First-principles data

(101) Na₂PdH₄ surface [I4/mmm], 12.3 Å thick film by LAK (remark: doubtful: it includes the strain energy of another functional's geometry) => surface formation energy 0.23 J/m²
(110) ordered Mg₂.₅Zn₀.₅Ag₂ surface [P4/mmm], 9.4 Å thick film by GGA-PBEsol => computed band gap E_g 0.00 eV
BN [F-43m] by HSE06 hybrid DFT => computed widest gap in the density of states around E_F 5.803 eV, computed HOMO-LUMO gap 5.803 eV [experiment: band gap = 6.4 eV (cubic)]
alpha-NaVO₃, N_O defect (2-fold site), sublattice concentration 1/24 by r2SCAN meta-GGA => substitutional energy 5.00 eV
Mg₆ZnAl [P3m1], Zn_Mg⁰ defect (site 2 of 2), supercell size: 72 atoms by r2SCAN meta-GGA => mean radial shift ⟨Δr⟩ of the defect's first neighbours (negative if inward) -0.059 Å, maximum host-atom displacement 0.147 Å
Cu₃SbTe₄ [Pmn2₁], Sn_Sb defect, sublattice concentration 1/4 by r2SCAN meta-GGA => DOS within ~0.4 eV of E_F 0.351 states/eV per atom
TiTaIr2 [P4/mmm], (110) surface, 10.2 Å film by HISS => electron work function 4.64 eV
Y₃AlSe₂ [Immm] by GGA-PBEsol => Debye temperature Θ_D from the average sound velocity 326.1 K
double perovskite Ba₂DyNbO₆, Cl_O defect, 8.33% Cl-doped by HSE06 hybrid DFT => total spin moment m_s of the cell 9.217 μ_B, largest atomic spin magnetic moment 4.900 μ_B
TaTe₄ [C2/c], Co_Ta defect, sublattice concentration 1/6 by r2SCAN meta-GGA (remark: doubtful: the moment doesn't fit the electron count, so bands are partly filled on this k-mesh) => computed HOMO-LUMO gap 0.000 eV
(100) zircon-type YbVO₄ surface, 10.5 Å thick film by r2SCAN meta-GGA (remark: doubtful) => valence band maximum below the vacuum level 7.48 eV
Ir₄Zn₃Si [I4/mmm], In_Zn defect (14-fold site), sublattice concentration 1/12 by GGA-PBEsol (remark: doubtful) => substitutional energy 0.51 eV
Ge₁₀Si₅C [P1], Vac_Si⁰ defect (site 3 of 5), supercell size: 32 atoms by GFN1-xTB (tight binding) => DOS within ~0.4 eV of E_F 0.294 states/eV per atom
TiTaCN [R3m], B_C defect, sublattice concentration 1/7 by r2SCAN meta-GGA => lattice constant a 3.092 Å, unit cell dimension c 15.23 Å, average distance from the dopant site to its 6 nearest neighbors 2.180 Å, relative variation of the volume per atom 0.616 %
Si7C [I-42m], N substituting for C, 1 in 8 by r2SCAN meta-GGA => lattice constant a 5.185 Å, unit cell dimension c 10.19 Å, average distance from the dopant site to its 4 nearest neighbors 1.946 Å, relative variation of the volume per atom -0.264 %
PbSi₂Ge₂O₉ [Ama2] by GGA-PBEsol => atomic volume 12.9 A^3/atom
Mg3CdHf4Bi4 [Amm2] by r2SCAN meta-GGA => E_form -0.24 eV atom⁻¹
ordered Zr₁.₂₅Ti₀.₇₅O [Cm] by SevenNet-l3i5 (machine-learned potential) => shear modulus (VRH average) 61.83 GPa, VRH-averaged elastic modulus E 167.5 GPa, frequency of the highest optical mode at Γ in the computed cell 494.6 cm^-1, mixing enthalpy with respect to P-3m1 Ti₂O and P-3m1 Zr₂O -12.36 meV per atom, Poisson's ratio ν_H in the Hill approximation 0.355, longitudinal acoustic velocity (polycrystalline average) 6.560 km s⁻¹
KPtF₆ [R-3] by SevenNet-0 (machine-learned potential) => second-order elastic constant C44 4.90 GPa, Poisson's ratio ν_H in the Hill approximation 0.332, longitudinal acoustic velocity (polycrystalline average) 2.310 km s⁻¹, aggregate shear-wave velocity V_S 1.159 km s⁻¹, Debye temperature Θ_D from the average sound velocity 155.5 K
AlSiO3 [P-31m], (10-10) surface, 4.1 Å film by HSE06 hybrid DFT => computed smallest valence-to-conduction band gap at the same k-point 4.392 eV
CuAu-ordered CuAlS₂, Te_S defect, sublattice concentration 1/32 by r2SCAN+rVV10 => substitutional energy 1.74 eV
Ga₃PAsSb [P-4m2], Se_As defect, sublattice concentration 1/4 by r2SCAN+D3(BJ)-ATM => computed widest gap in the density of states around E_F 0.479 eV, computed HOMO-LUMO gap 0.000 eV
Sc2SbTe [R3m] by PET-OMat-S (machine-learned potential) => lowest q = 0 optical phonon frequency ν_opt (minus sign if imaginary) 101.1 cm^-1
Bi₃Sb₃S₂Te₇ [P1] by r2SCAN+D3(BJ) => atomic volume 32.3 A^3/atom